First-principles data

Crystal	Symmetry	Method	Intraband plasma energy ħω_p [eV]
RbLuI3	P63/mmc, hexagonal	r²SCAN+rVV10, from the optical spectrum	2.18